## MnAlSi(103) surface [#107], without spin polarization
r2SCAN results
remark: may be polar
E_surf: 2.44 J m-2

## half-Heusler NbIrSn(331) surface
r2SCAN results
remark: may be polar
E_surf: 2.25 J m-2

## Zn₂PdO₄(210) surface [#91]
r2SCAN results
E_surf: 1.60 J m-2

## MgIn₃As₃Te(112̄6) surface [#160]
r2SCAN+rVV10 results
E_surf: 0.74 J m-2

## CoNi₂PtSi₈(212) surface [#123], without spin polarization
r2SCAN results
E_surf: 1.33 J m-2

## Mg₂Ta₂Mo₃N₈(010) surface [#36]
PBEsol results
remark: may be polar
E_surf: 2.59 J m-2

## sulvanite-type Cu₃VTe₄(211) surface [#215]
r2SCAN results
remark: may be polar
E_surf: 0.55 J m-2

## Ca₄SnTe₅(001) surface [#11]
r2SCAN results
E_surf: 0.08 J m-2

## Ti₄V₂Ga₂Ge₄C₃(001) surface [#15]
PBEsol results
E_surf: 1.47 J m-2

## HgCd3Te8 [R-3], (11-23) surface
r2SCAN+rVV10 results
remark: perhaps lowered by a distortion
E_surf: 0.39 J m-2

## Li₄Sr₄Sb₃As(001) surface [#6]
r2SCAN+rVV10 results
E_surf: 0.80 J m-2

## wolframite-type InVO₄(010) surface [#13]
r2SCAN+rVV10 results
E_surf: 0.88 J m-2

## Sr16PdSn7O30(O2) [Pm], (001) surface
r2SCAN results
remark: may be polar
E_surf: 0.80 J m-2

## NiCu₂Zn₂(103) surface [#139], without spin polarization
r2SCAN results
E_surf: 1.56 J m-2

## Ba₅Ga₂(100) surface [#72]
r2SCAN+rVV10 results
E_surf: 0.54 J m-2

## BaNi4O8 [R-3m], (01-18) surface
r2SCAN results
E_surf: 0.77 J m-2